PBEsol ΔSCF on r2SCAN+rVV10 geometries predicts that a B atom (bonded to 3 H, and to O of the surface) of intact adsorbed BH3 on OH-terminated m-HfO2(-111) (terminal OH: 2.3 nm⁻², bridging OH: 2.3 nm⁻²) (surface coverage 0.76 nm⁻²) (remark: its lab check passed, but had no case like this) has a BE(B 1s) relative to E_vac of the surface prior to adsorption (single-line experimental calibration) of 194.77 eV.